Simulation summary

rMS-RPBEl run on tetragonal WCo2Zn (P4/mmm), -2.4% equibiaxial strain in (001) finished: density of states within about 0.2 eV of the Fermi level = 0.612 states/eV per atom, mean Fermi velocity = 4.560 10⁵ m/s, mean in-plane stress, positive in tension = -7.144 GPa
r²SCAN run on tetragonal Ta2CoPt2CuAl2 (P-4m2) finished: density of states within about 0.2 eV of the Fermi level = 0.518 states/eV per atom, spin polarisation near the Fermi level = -24.88 %, largest spin moment on one atom = 1.605 μB
SCAN run on Re2GaC (P63/mmc) finished: density of states within about 0.2 eV of the Fermi level = 0.729 states/eV per atom
HSE run on Ag6Cu2Zn (Fmmm) finished: density of states within about 0.2 eV of the Fermi level = 0.243 states/eV per atom
SG4 run on tetragonal CuSiP2 (I-42d), uniaxial [100] strain of -3.6%, laterally clamped finished: density of states within about 0.2 eV of the Fermi level = 0.481 states/eV per atom, energy relative to the unstrained cell = 7.225 meV/atom, uniaxial stress, positive in tension = -3.685 GPa
GGA-PBEsol run on monoclinic HfTi2S6 (C2/m) finished: density of states within about 0.2 eV of the Fermi level = 0.167 states/eV per atom
LDA (VWN) run on tetragonal Ti4CuAl (P4/mmm) finished: density of states within about 0.2 eV of the Fermi level = 0.914 states/eV per atom
optB86b-vdW run on tetragonal NaSnTe2 (I4/mcm) finished: density of states within about 0.2 eV of the Fermi level = 0.276 states/eV per atom
LAK run on tetragonal Sc2NiAl4Ge2 (I4/mmm) finished: density of states within about 0.2 eV of the Fermi level = 0.322 states/eV per atom
TPSS run on tetragonal Sc2PtAl4Pb2 (I4/mmm), constrained to the Sc2PtAl4Ge2 lattice finished: density of states within about 0.2 eV of the Fermi level = 0.318 states/eV per atom
r²SCAN run on monoclinic TaNb2Mo3 (P2/m) finished: density of states within about 0.2 eV of the Fermi level = 0.645 states/eV per atom
r²SCAN run on K2TaBiSe6 (R3) (remark: doubtful: the cells may differ in a second way, such as a distortion that only some of them made, so their differences needn't come from the stated change) finished: density of states within about 0.2 eV of the Fermi level = 0.672 states/eV per atom